formula & system & theory & remark & ⁶⁷Zn quadrupole coupling C_Q (eQV_zz/h) [MHz] & η (EFG) \\
\hline
amorphous oxide of Ga and Zn in the atomic ratio 1:5 & Zn atom (bonded to 4 O; 2.96 Å from the defect) at an O vacancy (charge +2; the missing O was bonded to 2 Ga and 1 Zn; nearest metals Zn at 2.3 Å, Ga at 2.9 Å, Ga at 2.9 Å, Zn at 3.0 Å and Zn at 3.2 Å) & DFT (r2SCAN) & such values missed their lab check; a learned potential made the glass; includes a lasting rearrangement of the glass & 49.1 & 0.14 \\